- molybdenum film growth reaction MoCl₄(g) + 2 CH₃OH(g) → Mo(s) + 2 HCHO(g) + 4 HCl(g): ωB97M-V with measured sublimation enthalpies (remark: this method missed its lab check) reaction enthalpy at 298 K 1.43 eV